DFT results

Crystal & Space group & Theory & Volume [Å³/atom] \\
\hline
Cd2PoTe & I-42d & r²SCAN+rVV10 & 36.1 \\